BaHfTe3 in No. 62; r2SCAN+rVV10; volume: 33.3 Å³/atom
Bi2Ru2O7 pyrochlore; SCAN; largest atomic moment: 0.96 μB; magnetisation: 0.00 T; size of the spin polarisation at Fermi level: 0.00 %; lead of parallel spins over the best other order: -121 meV per magnetic atom
KTaW2Si6N12 in P-62m, temperature: 300; Boltzmann equation in r2SCAN; mean lattice thermal conductivity at 300 K by the Boltzmann equation in r2SCAN: 76.03 W/(m K); lattice thermal conductivity in r2SCAN at 300 K in the worst direction: 1.88 W/(m K); ratio of the lattice thermal conductivity in r2SCAN at 300 K in the best direction to that in the worst: 60.1; mean width of the phonons, as a share of their frequency, in r2SCAN at 300 K: 0.3 %; share of the lattice thermal conductivity that is tunnelling between modes at 300 K by the Boltzmann equation in r2SCAN: 2.02 %
Ti2TaC3 in No. 164; r2SCAN meta-GGA; resistivity at 300 K of a square wire 8 nm wide in r2SCAN: 32.0 μΩ cm
Pb5Te in Imm2; r2SCAN meta-GGA; density: 9.93 g/cm³; cohesive energy: 2.72 eV/atom; states at Fermi level: 0.471 per eV per atom
Li3Se4 in No. 2; r2SCAN+rVV10; calculated band gap: 1.15 eV
Ti5WO13 in No. 2; HSE06 hybrid DFT; electronic permittivity: 5.66; lowest optical vibration at Γ: 56 cm⁻¹; highest vibration at Γ, with the longitudinal shift: 1008 cm⁻¹
Ti4Fe5Sb4 in P-43m; r2SCAN meta-GGA; density: 7.37 g/cm³; energy above competing phases: 69 meV/atom; cohesive energy: 4.30 eV/atom; states at Fermi level: 0.48 per eV per atom
Be4Zn3B12 in Pm-3n; r2SCAN meta-GGA; net moment: 0.00 μB/atom
ordered Cd0.5Zn0.5Te0.5S0.5 in No. 160; HSE06 hybrid DFT; calculated band gap: 1.47 eV
Rb6PdGe4Cl24 in No. 12; r2SCAN+rVV10; energy of formation: -1.52 eV/atom
KGa2(N3)N2 in No. 36; r2SCAN meta-GGA; density: 3.83 g/cm³; energy above competing phases: 103 meV/atom; cohesive energy: 4.13 eV/atom